compound  system  functional  remark  energy to transfer that O atom into the electrode [eV]
a shorted capacitor of polar (Pca21) Hf0.5Zr0.5O2 (001) between Co-ended CoSi2(001) electrodes  8 cation planes thick, ordered alloy, fluorite-type CoSi2 strained to fit the film, abrupt single-domain model, polarization counted from cubic fluorite, polarized from bottom to top, with one O moved from the film's outermost layer into the electrode at the bottom interface, one per 53 Å², neutral cell  LDA on r²SCAN+rVV10 geometries  not checked against measurements; the electrode is strained by up to 5.1%; an unfinished lab check has two electrodes in the wrong order  2.39